Simulation summary

compound & symmetry & method & hole mass (harmonic mean over directions) [m_e] \\
\hline
CdZn4S5 & R3m & LDA & 0.456 \\